Calculated properties

monoclinic Mg2Hg4SeS5 in Cm by ωB97X (remark: doubtful: it includes the strain energy of another functional's geometry) -> energy of mixing ΔE_mix (reference states: MgHg2S3 and MgHg2Se3, both in space group Cmc21) 8.480 meV/atom